Calculated properties

At the r2SCAN+rVV10 level, MgCd4O5 [R-3m] shows a heat of formation of -1.62 eV/atom. According to r2SCAN, CaPb3W4O16 [P-4] has an incompressibility of 77 GPa. When Ca2FeAlO5 (Ima2) is measured, the Young's modulus is 125 GPa. According to r2SCAN+U, Ca₂FeAlO₅ [P2₁/m, No. 11] has a modulus of rigidity of 74 GPa and a Young's modulus (Y) of 190 GPa. At the r2SCAN+rVV10 level, CuHg₂Cd₈MoTe₈Se₄ [Cm, No. 8] shows a volume of 31.2 Å3/atom. According to r2SCAN, IrSiP3 [Pc] has an ion-clamped dielectric constant (r²SCAN) of 15.22. According to r2SCAN, a (0001)-oriented La₂IrI₂ surface [P-3m1, No. 164] (slab: large) has a r2SCAN-calculated hydrogen adsorption energy ΔE_H of -0.42 eV, a r²SCAN adsorption energy of CO of -0.02 eV and a ΔE(H*) − ΔE(CO*) computed with r2SCAN of -0.40 eV. According to r2SCAN, against HSE06's band edges, an interstitial Cu atom (Cuᵢ) in Be₂Al₂O₅ [C222₁, No. 20] has a depth of the donor charge transition level from the CBM of 1.72 eV, an acceptor level position above Ev of 6.29 eV and a depth of the deepest CTL from the closest band edge of 3.01 eV. At the r2SCAN level, Ir2InGa [P4/mmm] shows a modulus of rigidity of 82 GPa and a Young's modulus (Y) of 217 GPa.